PtAu4 (101) [I4/m, #87], 3.4 Å film / r²SCAN+SOC (remark: doubtful) / density of states within about 0.2 eV of the Fermi energy 0.391 states/eV per atom
Y4AuAsSe2 [P2/m, #10], neutral V_Au center, 32-atom cell / hybrid DFT (HSE06) / density of states within about 0.4 eV of the Fermi energy 0.428 states/eV per atom